free-standing α-Ga₂O₃(11-20) slab (corundum, R-3c) with 2 cation layers, clean slab, indexed to a 5.0 × 5.0 × 13.4 Å bulk cell / HSE06 on r2SCAN+rVV10 geometries (remark: not checked against measurements) / energy of the crystal that it was cut from relative to the bulk β (C2/m) phase: 73.3 meV per cation